1. TcPdO4 (P21/c): r2SCAN mean interatomic distance between palladium and its 6 nearest neighbouring atoms 2.068 Å
2. Ra<sub>2</sub>Sr<sub>4</sub>NiPdO<sub>10</sub> (C2/m): PBEsol mean interatomic distance between palladium and its 6 nearest neighbouring atoms 2.023 Å, mean interatomic distance between nickel and its 6 nearest neighbouring atoms 1.935 Å
3. Ba<sub>3</sub>Pd<sub>2</sub>PtMn<sub>3</sub>Ga<sub>3</sub> (Cm): r2SCAN mean interatomic distance between palladium and its 6 nearest neighbouring atoms 2.644 Å, mean interatomic distance between platinum and its 6 nearest neighbouring atoms 2.638 Å